## Mg2LaP2 (P-3m1, No. 164)
DFT-r2SCAN results
volume: 22 Å³ per atom

## Y2GaS (Cmcm)
DFT-r2SCAN results
volume: 22 Å³ per atom

## Al3Zn3Nb (R-3m, No. 166)
DFT-r2SCAN results
volume: 17 Å³ per atom

## NpFr4F10 (I4/m, No. 87)
r²SCAN+U results
volume: 25 Å³ per atom

## W3Fe5Ca8O24 (P-1, No. 2)
r²SCAN+U results
volume: 12 Å³ per atom

## LiO8 (P2/m, No. 10)
r²SCAN+rVV10 results
volume: 12 Å³ per atom

## InTi2Hf (P4/mmm, No. 123)
DFT-r2SCAN results
volume: 19 Å³ per atom

## BiAu2Na4P (Amm2, No. 38)
DFT-r2SCAN results
volume: 24 Å³ per atom

## Au6Mg2Sc (C2/c, No. 15)
DFT-r2SCAN results
volume: 18 Å³ per atom

## CaK2CsBr5 (Immm, No. 71)
r²SCAN+rVV10 results
volume: 38 Å³ per atom

## EuZn2Si2 (I4/mmm)
DFT-r2SCAN results
volume: 18 Å³ per atom

## AlFrTe2 (C2/c, No. 15)
r²SCAN+rVV10 results
volume: 41 Å³ per atom

## MoSbO5 (P21/c, No. 14)
r²SCAN+U results
volume: 13 Å³ per atom

## MgCdSe2 (Pc)
r²SCAN+rVV10 results
volume: 26 Å³ per atom

## PtNiSb4 (P2/m, No. 10)
DFT-r2SCAN results
volume: 23 Å³ per atom

## Rb2CsGe2I7 (C2/m, No. 12)
r²SCAN+rVV10 results
volume: 43 Å³ per atom

## Nb4Bi5NaO18 (Cm, No. 8)
DFT-r2SCAN results
volume: 14 Å³ per atom

## RuLiCsF6 (P312, No. 149)
DFT-r2SCAN results
volume: 18 Å³ per atom

## La6IrSe5 (C2/m)
r²SCAN+rVV10 results
volume: 28 Å³ per atom

## Cu5Pd2Rh (I4/mmm, No. 139)
DFT-r2SCAN results
volume: 13 Å³ per atom

## InNbB2O6 (Pmn21)
DFT-r2SCAN results
volume: 14 Å³ per atom

## AlAu2LaGe (P4/nmm, No. 129)
DFT-r2SCAN results
volume: 21 Å³ per atom

## BiIn2Pd6 (P-62m, No. 189)
DFT-r2SCAN results
volume: 18 Å³ per atom

## Bi3Ni3VMg2 (Cc, No. 9)
DFT-r2SCAN results
volume: 19 Å³ per atom